DFT results

amorphous In-La oxide (In:La = 5:1) was studied in HSE06 (remark: a learned potential made the glass; not checked against measurements), where its fraction of the lowest unoccupied orbital localized on In equals 41 %, its fraction of the lowest unoccupied orbital localized on La equals 3 % and its fraction of the lowest unoccupied orbital localized on O equals 56 %.